Simulation summary

## BaEuTi2O5 [I4mm]
HSEsol results
remark: doubtful: it includes the strain energy of another functional's geometry
energy of mixing from Ba2Ti2O5 and Eu2Ti2O5 in the P4/mmm structure: 13.63 meV/atom